Relaxed structures from a DFT study of Hf on Zn's site in MgZn7Se8 (F-43m)

They can include metastable forms and reference structures, such as a clean host or a free molecule. Learned potentials proposed many of the starting structures, and made any amorphous part.

A periodic cell (HfMg4Se32Zn27, charge +2), relaxed in r2SCAN with forces of up to 0.16 eV/Å left:
64
Lattice="0 11.4043 0 -11.4043 0 0 0 0 11.4043" pbc="T T T"
Zn -2.831 8.576 0.003
Se -4.254 1.424 1.409
Se -9.944 1.462 1.449
Se -7.162 4.241 1.431
Se -1.403 4.278 1.402
Se -9.982 7.149 1.41
Se -4.237 7.174 1.446
Se -7.131 10.001 1.404
Se -1.447 9.957 1.448
Zn -8.567 0.006 2.827
Zn -5.763 2.772 2.756
Zn -0.001 2.838 2.826
Zn -8.639 5.632 2.754
Zn -2.768 5.761 2.763
Zn -5.661 8.628 2.775
Zn -0.001 8.573 2.831
Zn -2.832 11.403 2.829
Se -7.16 1.451 4.23
Se -9.958 4.241 4.232
Se -4.235 4.236 4.232
Se -7.182 7.165 4.24
Se -1.447 7.172 4.233
Se -4.238 9.958 4.23
Se -1.413 1.423 4.256
Se -9.983 9.995 4.256
Zn -8.616 2.787 5.635
Zn -2.761 8.65 5.645
Zn -11.389 0.018 5.69
Mg -5.695 0.006 5.694
Mg -11.4 5.71 5.694
Hf -5.681 5.722 5.68
Zn -2.761 2.776 5.762
Zn -8.641 8.649 5.772
Se -9.971 1.433 7.131
Se -7.133 4.269 7.136
Se -1.4 10.007 7.133
Se -4.231 1.452 7.159
Se -1.435 4.245 7.16
Se -9.958 7.171 7.164
Se -4.231 7.175 7.167
Se -7.161 9.971 7.161
Zn -8.566 0.009 8.567
Zn -2.827 0.009 8.566
Zn -11.396 2.841 8.564
Zn -5.632 2.785 8.621
Zn -2.76 5.645 8.628
Zn -8.616 5.769 8.619
Zn -11.403 8.578 8.569
Zn -5.76 8.646 8.631
Se -1.448 1.465 9.941
Se -9.943 9.957 9.942
Se -7.131 1.431 9.973
Se -4.23 4.247 9.953
Se -9.973 4.275 9.972
Se -1.413 7.149 9.982
Se -7.159 7.174 9.953
Se -4.254 9.995 9.981
Mg -11.398 0.009 11.396
Zn -5.691 0.013 11.392
Zn -8.569 2.835 11.393
Zn -2.826 2.843 11.399
Zn -11.391 5.715 11.388
Mg -5.696 5.709 11.398
Zn -8.566 8.578 11.399

A periodic cell (HfMg4Se32Zn27), relaxed in r2SCAN:
64
Lattice="0 11.4043 0 -11.4043 0 0 0 0 11.4043" pbc="T T T"
Mg -5.729 5.743 0.008
Zn -8.536 8.664 0.039
Zn -5.81 11.382 0.047
Se -4.295 1.442 1.384
Se -9.93 1.47 1.427
Se -1.378 4.24 1.356
Se -9.994 7.157 1.383
Se -4.169 7.159 1.366
Se -1.438 9.987 1.433
Se -7.183 4.267 1.458
Se -7.076 9.922 1.469
Zn -2.761 5.719 2.739
Zn -8.511 11.358 2.748
Zn -2.822 0.063 2.799
Zn -11.39 2.83 2.815
Zn -5.761 2.794 2.794
Zn -8.676 5.666 2.801
Zn -11.387 8.585 2.828
Zn -4.765 7.772 3.657
Se -7.199 1.465 4.219
Se -9.996 4.229 4.237
Se -4.187 4.179 4.193
Se -1.418 7.171 4.205
Se -10.003 10.038 4.246
Se -4.208 10.099 4.205
Se -1.403 1.446 4.256
Se -7.388 7.176 4.258
Hf -5.495 5.994 5.487
Zn -2.934 8.541 5.592
Mg -5.734 0.016 5.674
Zn -2.81 2.771 5.741
Zn -8.582 2.852 5.671
Mg -0.007 5.719 5.693
Zn -8.689 8.634 5.744
Zn -0.029 11.4 5.696
Se -7.099 4.327 7.047
Se -9.995 1.44 7.105
Se -1.481 4.262 7.149
Se -1.456 9.967 7.092
Se -4.275 1.463 7.155
Se -9.992 7.178 7.178
Se -7.188 9.968 7.152
Se -4.227 7.224 7.334
Zn -5.726 2.868 8.532
Zn -0.004 2.862 8.527
Zn -8.555 5.732 8.521
Zn -0.034 8.592 8.544
Zn -2.867 11.392 8.521
Zn -8.583 0.033 8.551
Zn -2.791 5.648 8.663
Zn -5.804 8.668 8.681
Se -1.477 1.474 9.899
Se -9.967 4.288 9.93
Se -4.285 4.251 9.95
Se -9.962 9.966 9.919
Se -7.142 1.453 9.953
Se -1.404 7.15 9.984
Se -7.211 7.179 9.958
Se -4.29 10.041 9.998
Mg -11.4 0.04 11.365
Zn -2.874 2.842 11.372
Zn -8.562 2.87 11.375
Zn -11.374 5.712 11.373
Zn -2.829 8.611 11.377

A periodic cell (HfMg4Se32Zn27, atomic moments summing to 1.3 μB), relaxed in r2SCAN with forces of up to 0.24 eV/Å left:
64
Lattice="0 11.4043 0 -11.4043 0 0 0 0 11.4043" pbc="T T T"
Zn -8.564 2.843 0.004
Zn -2.855 8.551 0.004
Se -4.282 1.396 1.396
Se -7.164 4.238 1.449
Se -1.427 4.254 1.399
Se -10.011 7.122 1.395
Se -1.457 9.946 1.443
Se -7.15 9.981 1.398
Se -9.951 1.454 1.456
Se -4.24 7.163 1.456
Zn -5.702 2.813 2.811
Zn -0.017 2.835 2.839
Zn -8.594 5.695 2.805
Zn -2.816 5.702 2.814
Zn -0.017 8.544 2.832
Zn -5.701 8.588 2.81
Zn -8.571 11.388 2.841
Zn -2.859 11.387 2.83
Se -7.173 1.446 4.225
Se -9.956 4.229 4.224
Se -4.196 4.193 4.189
Se -7.217 7.21 4.184
Se -1.458 7.161 4.237
Se -4.242 9.945 4.234
Se -1.424 1.399 4.256
Se -10.01 9.984 4.259
Mg -5.701 0.003 5.696
Zn -8.607 2.793 5.684
Zn -2.815 2.816 5.698
Mg -11.398 5.702 5.696
Hf -5.714 5.696 5.704
Zn -8.59 8.591 5.697
Zn -2.817 8.586 5.695
Zn -0.023 11.388 5.686
Se -10.01 1.394 7.126
Se -1.42 9.989 7.138
Se -4.238 1.456 7.161
Se -7.238 4.173 7.219
Se -1.456 4.242 7.155
Se -9.951 7.17 7.161
Se -4.197 7.21 7.201
Se -7.162 9.947 7.155
Zn -0.02 2.835 8.544
Zn -8.571 11.382 8.545
Zn -5.697 2.805 8.591
Zn -8.606 5.711 8.595
Zn -2.818 5.7 8.58
Zn -0.015 8.544 8.555
Zn -5.702 8.588 8.584
Zn -2.864 11.395 8.558
Se -1.467 1.449 9.939
Se -4.243 4.239 9.939
Se -7.165 7.162 9.94
Se -9.957 9.935 9.939
Se -7.153 1.404 9.982
Se -10.006 4.256 9.986
Se -1.42 7.133 9.992
Se -4.273 9.989 9.996
Mg -11.402 0.001 11.396
Zn -2.867 2.831 11.39
Mg -5.7 5.703 11.4
Zn -0.023 5.688 11.394
Zn -8.573 8.536 11.392
Zn -5.721 11.391 11.392

A periodic cell (HfMg4Se32Zn27, charge -2), relaxed in r2SCAN with forces of up to 0.11 eV/Å left:
64
Lattice="0 11.4043 0 -11.4043 0 0 0 0 11.4043" pbc="T T T"
Zn -2.823 2.814 0.004
Mg -5.709 5.688 0.016
Zn -2.877 8.523 0.001
Zn -8.598 8.587 0.006
Zn -5.735 11.361 0.026
Se -9.969 1.419 1.444
Se -4.284 1.403 1.397
Se -7.189 4.222 1.433
Se -1.424 4.235 1.394
Se -10.049 7.163 1.369
Se -7.164 9.958 1.431
Se -4.267 7.158 1.492
Se -1.493 9.926 1.459
Zn -5.75 2.79 2.833
Zn -0.046 2.794 2.82
Zn -2.788 5.714 2.813
Zn -8.598 5.776 2.793
Zn -8.595 11.358 2.849
Zn -2.88 11.391 2.842
Zn -0.035 8.537 2.861
Zn -5.732 8.579 2.864
Se -10.078 4.298 4.115
Se -7.187 1.37 4.187
Se -4.127 4.166 4.22
Se -1.406 1.342 4.279
Se -7.169 7.163 4.265
Se -1.484 7.173 4.284
Se -10.022 9.954 4.291
Se -4.27 9.958 4.263
Zn -7.788 3.725 4.789
Mg -5.746 0.019 5.717
Zn -2.743 2.76 5.735
Hf -5.915 5.346 5.698
Mg -0.009 5.682 5.715
Zn -8.584 8.576 5.722
Zn -2.879 8.575 5.719
Zn -11.34 0.03 5.804
Se -9.9 1.503 7.041
Se -4.372 7.123 7.077
Se -1.432 9.974 7.134
Se -4.248 1.453 7.175
Se -1.45 4.213 7.184
Se -9.945 7.14 7.183
Se -7.183 9.943 7.183
Se -7.201 4.168 7.531
Zn -8.652 0.051 8.49
Zn -11.349 2.745 8.505
Zn -2.874 5.73 8.497
Zn -0.033 8.529 8.557
Zn -5.737 8.552 8.569
Zn -2.866 11.372 8.558
Zn -5.635 2.756 8.733
Zn -8.627 5.745 8.716
Se -1.467 1.43 9.93
Se -9.971 9.946 9.916
Se -7.156 1.342 10.01
Se -10.038 4.23 10.015
Se -4.19 4.249 9.991
Se -1.468 7.12 9.965
Se -7.166 7.201 10.012
Se -4.296 9.962 9.988
Zn -8.569 2.817 11.386
Zn -0.044 5.693 11.382
Mg -0.029 11.374 11.397

A periodic cell (HfMg4Se32Zn27, charge -1, atomic moments summing to 0.6 μB), relaxed in r2SCAN with forces of up to 0.17 eV/Å left:
64
Lattice="0 11.4043 0 -11.4043 0 0 0 0 11.4043" pbc="T T T"
Zn -2.824 2.812 0.006
Mg -5.715 5.689 0.014
Zn -2.875 8.53 0.018
Zn -8.593 8.585 0
Zn -5.721 11.374 0.003
Se -4.269 1.388 1.394
Se -7.196 4.223 1.425
Se -1.428 4.249 1.402
Se -10.03 7.146 1.379
Se -7.152 9.968 1.405
Se -9.978 1.418 1.452
Se -4.256 7.148 1.491
Se -1.483 9.923 1.471
Zn -5.741 2.79 2.834
Zn -0.048 2.806 2.836
Zn -8.648 5.685 2.814
Zn -2.787 5.699 2.825
Zn -5.707 8.607 2.836
Zn -8.591 11.347 2.84
Zn -0.028 8.527 2.865
Zn -2.881 11.38 2.864
Se -7.174 1.342 4.173
Se -10.067 4.241 4.167
Se -4.14 4.164 4.175
Se -7.248 7.25 4.172
Se -1.429 1.366 4.281
Se -1.471 7.154 4.276
Se -4.257 9.939 4.277
Se -10.035 9.969 4.283
Zn -7.729 3.689 4.813
Hf -5.948 5.449 5.601
Mg -5.738 0.011 5.718
Zn -2.795 2.782 5.736
Mg -11.399 5.671 5.717
Zn -2.868 8.545 5.733
Zn -8.617 8.601 5.737
Zn -11.359 0.04 5.795
Se -9.906 1.501 7.038
Se -4.31 7.098 7.128
Se -1.434 9.97 7.139
Se -4.26 1.455 7.196
Se -1.462 4.22 7.179
Se -9.948 7.14 7.195
Se -7.184 9.941 7.179
Se -7.175 4.224 7.49
Zn -8.653 0.047 8.49
Zn -11.357 2.753 8.493
Zn -2.867 5.685 8.543
Zn -5.725 8.538 8.55
Zn -0.03 8.534 8.568
Zn -2.865 11.374 8.572
Zn -5.66 2.796 8.721
Zn -8.603 5.742 8.715
Se -1.459 1.438 9.93
Se -9.97 9.946 9.925
Se -7.166 1.363 10.007
Se -10.038 4.239 10.004
Se -4.197 4.242 10.01
Se -1.457 7.114 9.983
Se -7.165 7.205 10.013
Se -4.292 9.95 9.985
Zn -8.585 2.819 11.399
Zn -0.033 5.681 11.396
Mg -0.029 11.375 11.397

A periodic cell (HfMg4Se32Zn27, charge +1, atomic moments summing to 0.7 μB), relaxed in r2SCAN with forces of up to 0.19 eV/Å left:
64
Lattice="0 11.4043 0 -11.4043 0 0 0 0 11.4043" pbc="T T T"
Se -4.261 1.418 1.402
Se -9.946 1.471 1.444
Se -7.158 4.249 1.445
Se -1.419 4.279 1.411
Se -9.981 7.139 1.408
Se -4.235 7.174 1.445
Se -7.134 9.998 1.396
Se -1.449 9.952 1.439
Zn -8.574 0 2.824
Zn -11.402 2.85 2.836
Zn -5.734 2.792 2.789
Zn -8.602 5.667 2.793
Zn -2.81 5.734 2.801
Zn -5.671 8.619 2.788
Zn -0.008 8.564 2.83
Zn -2.831 11.403 2.826
Se -7.17 1.442 4.224
Se -9.944 4.24 4.236
Se -4.221 4.183 4.216
Se -7.188 7.222 4.206
Se -1.454 7.169 4.232
Se -4.23 9.964 4.227
Se -1.411 1.421 4.256
Se -9.991 9.991 4.257
Zn -11.402 0.005 5.684
Mg -5.697 0.006 5.694
Zn -8.605 2.782 5.667
Zn -2.795 2.793 5.731
Mg -11.399 5.709 5.69
Hf -5.702 5.713 5.692
Zn -8.604 8.619 5.73
Zn -2.792 8.619 5.67
Se -9.991 1.414 7.133
Se -1.45 4.251 7.15
Se -1.403 10.001 7.128
Se -4.23 1.444 7.166
Se -7.182 4.192 7.18
Se -9.944 7.165 7.153
Se -4.208 7.22 7.187
Se -7.162 9.968 7.161
Zn -0.004 2.851 8.545
Zn -11.395 8.562 8.547
Zn -2.827 0.005 8.566
Zn -5.668 2.784 8.606
Zn -8.608 5.735 8.599
Zn -2.796 5.665 8.601
Zn -5.732 8.618 8.603
Zn -8.57 11.399 8.562
Se -1.446 1.469 9.941
Se -4.24 4.242 9.943
Se -7.159 7.163 9.938
Se -9.949 9.944 9.942
Se -7.143 1.416 9.982
Se -9.989 4.272 9.977
Se -1.414 7.144 9.972
Se -4.262 9.998 9.982
Mg -11.397 0.008 11.394
Zn -5.695 0.007 11.391
Zn -2.84 2.845 11.394
Zn -8.557 2.853 11.397
Mg -5.697 5.71 11.397
Zn -0.004 5.713 11.396
Zn -8.557 8.559 11.388
Zn -2.838 8.569 11.395

A periodic cell (HfMg4Se32Zn27, charge +2), relaxed in r2SCAN with forces of up to 0.38 eV/Å left:
64
Lattice="0 11.4043 0 -11.4043 0 0 0 0 11.4043" pbc="T T T"
Se -9.893 1.431 1.438
Se -4.298 1.419 1.425
Se -1.48 4.324 1.374
Se -9.981 7.153 1.415
Se -4.25 7.183 1.441
Se -7.123 9.972 1.414
Se -7.163 4.249 1.456
Se -1.457 9.944 1.453
Zn -5.707 2.856 2.849
Hf -0.01 2.866 2.85
Zn -8.482 5.803 2.786
Zn -5.7 8.558 2.848
Zn -2.933 11.32 2.791
Zn -2.946 5.788 2.917
Zn -0.021 8.552 2.85
Zn -8.48 11.296 2.937
Se -7.158 1.46 4.239
Se -1.463 7.168 4.245
Se -1.447 1.405 4.295
Se -9.897 4.261 4.27
Se -4.294 4.28 4.282
Se -7.116 7.144 4.283
Se -9.985 9.95 4.289
Se -4.246 9.93 4.258
Zn -5.707 5.722 5.721
Mg -0.028 5.753 5.747
Zn -8.531 8.55 5.731
Zn -2.866 8.54 5.724
Mg -5.695 11.401 5.705
Zn -8.48 2.762 5.806
Zn -2.93 2.911 5.783
Zn -11.351 11.323 5.782
Se -7.123 4.286 7.131
Se -4.282 7.132 7.133
Se -1.438 9.97 7.136
Se -9.986 1.414 7.156
Se -4.245 1.445 7.174
Se -1.457 4.25 7.163
Se -9.929 7.167 7.164
Se -7.146 9.95 7.157
Zn -5.7 2.855 8.546
Zn -2.858 5.719 8.541
Zn -11.387 8.56 8.545
Zn -0.02 2.855 8.556
Zn -8.533 5.729 8.552
Zn -5.704 8.556 8.55
Zn -8.533 11.376 8.556
Zn -2.865 11.382 8.565
Se -1.462 1.457 9.937
Se -4.251 4.261 9.924
Se -7.147 7.166 9.94
Se -9.928 9.94 9.939
Se -7.115 1.419 9.961
Se -9.981 4.291 9.953
Se -1.435 7.154 9.953
Se -4.283 9.975 9.973
Zn -2.952 2.779 11.316
Zn -8.476 2.922 11.3
Zn -11.351 5.797 11.312
Mg -5.699 5.713 11.395
Zn -8.534 8.551 11.378
Zn -2.859 8.567 11.387
Zn -5.708 11.385 11.385
Mg -0.028 11.357 11.351

A periodic cell (HfMg4Se32Zn27), relaxed in r2SCAN with forces of up to 0.12 eV/Å left:
64
Lattice="0 11.4043 0 -11.4043 0 0 0 0 11.4043" pbc="T T T"
Zn -8.587 8.541 0.006
Zn -5.735 11.361 0.013
Mg -0.066 0.001 0.075
Se -1.559 4.408 1.342
Se -9.76 1.389 1.41
Se -4.356 1.431 1.379
Se -1.46 9.779 1.402
Se -7.135 9.925 1.437
Se -7.146 4.237 1.481
Se -9.974 7.103 1.454
Se -4.314 7.141 1.47
Zn -2.066 0.689 2.024
Hf -0.277 2.593 2.632
Zn -5.712 2.813 2.875
Zn -8.547 5.678 2.866
Zn -2.964 5.78 2.944
Zn -0.036 8.507 2.874
Zn -5.654 8.597 2.95
Zn -8.467 11.293 2.948
Se -4.13 10.027 4.119
Se -9.985 4.146 4.18
Se -7.15 1.43 4.288
Se -4.311 4.258 4.315
Se -7.144 7.12 4.285
Se -1.473 7.132 4.286
Se -10.01 9.952 4.3
Se -1.439 1.464 4.586
Zn -2.949 8.604 5.636
Mg -5.626 11.299 5.644
Zn -8.575 2.804 5.72
Mg -11.395 5.652 5.686
Zn -5.741 5.707 5.728
Zn -8.561 8.525 5.728
Zn -11.371 11.325 5.832
Zn -2.951 2.92 5.87
Se -7.175 4.27 7.118
Se -4.299 7.139 7.11
Se -7.168 9.94 7.149
Se -1.465 9.932 7.149
Se -9.963 1.405 7.179
Se -4.299 1.418 7.19
Se -1.457 4.276 7.211
Se -9.981 7.149 7.16
Zn -5.744 2.838 8.531
Zn -8.59 5.7 8.544
Zn -2.88 5.734 8.534
Zn -5.737 8.532 8.544
Zn -0.026 2.826 8.559
Zn -0.025 8.552 8.579
Zn -8.548 11.367 8.581
Zn -2.882 11.367 8.557
Se -1.487 1.44 9.916
Se -4.291 4.267 9.887
Se -7.203 7.15 9.937
Se -7.119 1.4 9.966
Se -9.991 4.26 9.991
Se -1.452 7.112 9.963
Se -4.31 9.943 9.982
Se -9.974 9.953 9.967
Zn -2.964 2.8 11.322
Zn -8.451 2.899 11.34
Mg -5.733 5.695 11.389
Zn -11.367 5.775 11.357
Zn -2.909 8.48 11.396

A periodic cell (HfMg4Se32Zn27, atomic moments summing to 1.3 μB), relaxed in r2SCAN:
64
Lattice="0 11.4043 0 -11.4043 0 0 0 0 11.4043" pbc="T T T"
Se -9.834 1.409 1.403
Se -4.29 1.422 1.408
Se -7.141 4.258 1.444
Se -1.507 4.337 1.364
Se -9.988 7.13 1.425
Se -4.25 7.189 1.446
Se -7.12 9.947 1.413
Se -1.452 9.967 1.454
Zn -5.696 2.858 2.845
Zn -8.508 5.741 2.836
Zn -2.887 5.733 2.845
Zn -5.716 8.536 2.847
Zn -2.914 11.365 2.839
Hf -0.021 2.84 2.859
Zn -0.013 8.564 2.853
Zn -8.498 11.373 2.856
Se -7.137 1.459 4.244
Se -1.451 7.153 4.236
Se -1.545 1.355 4.347
Se -9.836 4.298 4.291
Se -4.289 4.294 4.28
Se -7.125 7.151 4.293
Se -4.257 9.906 4.252
Se -9.98 9.992 4.272
Mg -5.68 0 5.701
Zn -8.5 2.846 5.733
Zn -2.913 2.863 5.742
Mg -11.385 5.709 5.694
Zn -5.716 5.711 5.72
Zn -2.835 8.532 5.707
Zn -8.567 8.572 5.712
Zn -0.011 11.378 5.728
Se -9.981 1.43 7.115
Se -1.452 4.248 7.14
Se -4.273 7.133 7.13
Se -1.426 9.96 7.146
Se -4.257 1.45 7.199
Se -7.122 4.29 7.157
Se -9.946 7.17 7.162
Se -7.156 9.952 7.154
Zn -0.013 2.85 8.544
Zn -2.837 5.705 8.535
Zn -8.566 11.394 8.533
Zn -5.717 2.857 8.567
Zn -8.569 5.717 8.563
Zn -11.395 8.541 8.562
Zn -5.708 8.555 8.553
Zn -2.835 11.399 8.574
Se -4.25 4.256 9.916
Se -7.162 7.164 9.942
Se -9.946 9.942 9.934
Se -7.125 1.409 9.954
Se -1.452 1.466 9.953
Se -9.987 4.278 9.976
Se -1.433 7.142 9.964
Se -4.273 9.977 9.975
Mg -11.384 0.007 11.396
Zn -8.506 2.866 11.365
Zn -2.888 2.857 11.373
Mg -5.683 5.714 11.392
Zn -0.009 5.726 11.381
Zn -8.57 8.543 11.389
Zn -2.837 8.572 11.403
Zn -5.718 11.387 11.396

A periodic cell (HfMg4Se32Zn27, charge -2, atomic moments summing to 1.2 μB), relaxed in r2SCAN with forces of up to 0.19 eV/Å left:
64
Lattice="0 11.4043 0 -11.4043 0 0 0 0 11.4043" pbc="T T T"
Mg -0.093 0.086 0.079
Zn -2.063 2.19 0.662
Se -4.425 1.439 1.347
Se -9.747 1.345 1.364
Se -7.172 4.281 1.448
Se -1.522 4.525 1.377
Se -9.965 7.136 1.432
Se -4.339 7.165 1.449
Se -1.448 9.795 1.388
Se -7.131 9.92 1.412
Zn -2.31 0.484 2.437
Hf -0.285 2.538 2.651
Zn -5.724 2.835 2.813
Zn -8.589 5.679 2.852
Zn -2.912 5.8 2.878
Zn -0.029 8.517 2.857
Zn -5.664 8.607 2.9
Zn -8.465 11.356 2.873
Se -4.144 10.047 4.104
Se -10.026 4.162 4.159
Se -7.157 1.466 4.268
Se -4.303 4.285 4.275
Se -7.155 7.136 4.256
Se -1.482 7.183 4.294
Se -9.997 9.982 4.274
Se -1.514 1.372 4.635
Zn -2.953 8.62 5.641
Mg -5.65 11.352 5.622
Zn -8.595 2.86 5.665
Zn -5.74 5.714 5.689
Mg -0.006 5.665 5.656
Zn -8.581 8.538 5.693
Zn -2.949 2.916 5.837
Zn -11.376 11.339 5.825
Se -9.956 1.44 7.148
Se -7.176 4.284 7.096
Se -9.979 7.146 7.14
Se -4.31 7.142 7.095
Se -1.47 9.917 7.141
Se -7.179 9.955 7.122
Se -4.356 1.452 7.181
Se -1.48 4.31 7.186
Zn -0.033 2.864 8.536
Zn -8.584 5.696 8.537
Zn -5.743 8.543 8.522
Zn -2.921 11.377 8.508
Zn -5.706 2.946 8.589
Zn -2.975 5.67 8.591
Zn -0.028 8.537 8.566
Zn -8.584 11.38 8.564
Se -1.474 1.402 9.799
Se -7.148 1.431 9.91
Se -1.472 7.122 9.924
Se -7.194 7.157 9.929
Se -4.213 4.178 9.976
Se -10.005 4.286 9.985
Se -10.005 9.959 9.957
Se -4.328 9.956 9.964
Mg -5.678 5.653 11.327
Zn -5.776 0.003 11.383
Zn -8.502 2.871 11.362
Zn -0.025 5.779 11.386
Zn -2.9 8.492 11.384
Zn -8.592 8.562 11.38

A periodic cell (HfMg4Se32Zn27, charge -1, atomic moments summing to 0.6 μB), relaxed in r2SCAN with forces of up to 0.26 eV/Å left:
64
Lattice="0 11.4043 0 -11.4043 0 0 0 0 11.4043" pbc="T T T"
Zn -2.07 2.15 0.618
Se -4.43 1.466 1.333
Se -9.767 1.325 1.4
Se -7.183 4.272 1.437
Se -1.532 4.529 1.421
Se -9.983 7.153 1.423
Se -4.325 7.166 1.444
Se -1.436 9.849 1.408
Se -7.134 9.927 1.405
Zn -2.427 0.454 2.45
Hf -0.271 2.612 2.601
Zn -5.733 2.849 2.818
Zn -8.576 5.709 2.824
Zn -2.957 5.823 2.928
Zn -0.029 8.529 2.868
Zn -5.671 8.604 2.892
Zn -8.444 11.321 2.911
Se -4.148 10.041 4.099
Se -10 4.183 4.163
Se -7.151 1.467 4.265
Se -4.32 4.281 4.289
Se -7.154 7.138 4.26
Se -1.485 7.192 4.293
Se -9.991 9.971 4.292
Se -1.497 1.35 4.583
Zn -2.949 8.627 5.649
Mg -5.647 11.347 5.622
Zn -8.58 2.838 5.688
Zn -5.744 5.727 5.706
Mg -0.014 5.675 5.667
Zn -8.569 8.525 5.717
Zn -2.954 2.913 5.826
Zn -11.371 11.311 5.843
Se -9.965 1.429 7.145
Se -7.177 4.29 7.101
Se -9.984 7.144 7.149
Se -4.308 7.153 7.098
Se -7.167 9.95 7.123
Se -4.343 1.454 7.17
Se -1.485 4.298 7.174
Se -1.479 9.926 7.155
Zn -0.031 2.868 8.522
Zn -8.585 5.702 8.539
Zn -5.743 8.54 8.53
Zn -2.938 11.377 8.511
Zn -5.705 2.94 8.59
Zn -2.979 5.677 8.585
Zn -0.036 8.534 8.569
Zn -8.564 11.378 8.554
Se -1.465 1.399 9.789
Se -7.152 1.425 9.931
Se -7.188 7.145 9.93
Se -1.477 7.125 9.949
Se -9.973 9.941 9.935
Se -4.199 4.173 9.971
Se -10.018 4.285 9.983
Se -4.321 9.953 9.968
Zn -8.507 2.883 11.341
Mg -5.671 5.646 11.321
Mg -0.068 0.039 11.4
Zn -0.005 5.79 11.368
Zn -2.896 8.518 11.402
Zn -8.578 8.55 11.375
Zn -5.759 11.39 11.382

A periodic cell (HfMg4Se32Zn27, charge +1, atomic moments summing to 0.7 μB), relaxed in r2SCAN:
64
Lattice="0 11.4043 0 -11.4043 0 0 0 0 11.4043" pbc="T T T"
Se -9.856 1.425 1.411
Se -4.292 1.423 1.414
Se -7.138 4.253 1.442
Se -1.511 4.325 1.367
Se -9.978 7.139 1.418
Se -4.253 7.179 1.443
Se -1.449 9.949 1.45
Se -7.113 9.964 1.412
Zn -5.702 2.85 2.849
Hf -0.015 2.849 2.842
Zn -8.486 5.768 2.805
Zn -5.699 8.553 2.845
Zn -0.006 8.553 2.849
Zn -2.914 11.347 2.81
Zn -2.906 5.754 2.873
Zn -8.492 11.344 2.883
Se -7.145 1.452 4.244
Se -1.454 7.16 4.237
Se -1.508 1.367 4.324
Se -9.857 4.282 4.262
Se -4.289 4.283 4.273
Se -7.11 7.144 4.282
Se -4.252 9.928 4.252
Se -9.975 9.969 4.271
Zn -5.699 5.709 5.708
Mg -0.01 5.723 5.709
Zn -2.849 8.544 5.701
Zn -8.548 8.552 5.708
Zn -11.367 11.351 5.749
Mg -5.695 11.396 5.704
Zn -8.497 2.815 5.754
Zn -2.91 2.887 5.751
Se -9.978 1.426 7.131
Se -7.116 4.284 7.134
Se -4.271 7.132 7.126
Se -1.43 9.97 7.131
Se -4.25 1.447 7.169
Se -1.448 4.246 7.15
Se -9.94 7.157 7.153
Se -7.156 9.946 7.154
Zn -5.7 2.854 8.544
Zn -2.846 5.704 8.54
Zn -11.394 8.549 8.548
Zn -5.703 8.553 8.549
Zn -8.549 11.394 8.547
Zn -0.006 2.85 8.551
Zn -8.55 5.709 8.55
Zn -2.849 11.403 8.556
Se -1.455 1.462 9.942
Se -4.254 4.255 9.918
Se -7.163 7.165 9.936
Se -9.939 9.944 9.938
Se -7.109 1.416 9.953
Se -9.977 4.278 9.964
Se -1.427 7.136 9.964
Se -4.269 9.975 9.968
Zn -2.912 2.825 11.347
Zn -8.483 2.892 11.333
Zn -11.374 5.744 11.358
Mg -5.695 5.718 11.382
Zn -8.55 8.551 11.391
Zn -2.847 8.558 11.398
Zn -5.701 11.391 11.388
Mg -0.013 11.384 11.37

A periodic cell (HfMg4Se32Zn27), relaxed in r2SCAN with forces of up to 0.16 eV/Å left:
64
Lattice="0 11.4043 0 -11.4043 0 0 0 0 11.4043" pbc="T T T"
Zn -5.56 0.014 0.037
Zn -2.843 2.725 0.042
Se -7.19 4.239 1.336
Se -9.918 1.414 1.434
Se -1.366 4.23 1.382
Se -9.977 7.139 1.37
Se -1.427 9.929 1.428
Se -7.074 9.958 1.369
Se -4.3 1.468 1.474
Se -4.176 7.127 1.459
Zn -2.853 0.037 2.744
Zn -8.576 5.66 2.746
Zn -11.378 2.812 2.833
Zn -2.676 5.729 2.797
Zn -11.368 8.563 2.812
Zn -5.599 8.617 2.777
Zn -8.522 11.344 2.8
Zn -6.597 3.657 3.626
Se -7.143 1.337 4.197
Se -9.932 4.218 4.209
Se -7.176 7.245 4.181
Se -1.357 7.176 4.236
Se -4.16 9.937 4.215
Se -9.95 9.963 4.249
Se -1.357 1.361 4.252
Se -3.926 4.226 4.288
Hf -5.848 5.415 5.459
Zn -8.517 2.765 5.616
Mg -11.344 5.684 5.689
Zn -2.793 8.532 5.672
Zn -8.551 8.635 5.739
Zn -11.36 11.369 5.693
Mg -5.62 11.403 5.659
Zn -2.655 2.751 5.777
Se -9.942 1.401 7.115
Se -4.258 7.076 7.067
Se -1.38 9.946 7.117
Se -7.08 9.953 7.141
Se -4.171 1.43 7.159
Se -1.352 4.23 7.187
Se -9.879 7.149 7.154
Se -7.153 4.164 7.277
Zn -2.811 5.652 8.529
Zn -11.368 8.525 8.546
Zn -5.65 8.536 8.527
Zn -8.506 11.381 8.526
Zn -11.35 2.81 8.566
Zn -2.798 11.36 8.56
Zn -5.583 2.737 8.66
Zn -8.571 5.735 8.653
Se -1.412 1.426 9.928
Se -7.082 7.148 9.937
Se -1.396 7.098 9.941
Se -9.887 9.913 9.911
Se -7.079 1.352 9.98
Se -9.949 4.235 9.982
Se -4.162 4.209 9.952
Se -4.225 9.935 9.958
Zn -8.525 2.776 11.37
Zn -11.386 5.669 11.376
Mg -5.632 5.665 11.399
Zn -8.499 8.528 11.377
Zn -2.798 8.524 11.38
Mg -11.361 11.362 11.369
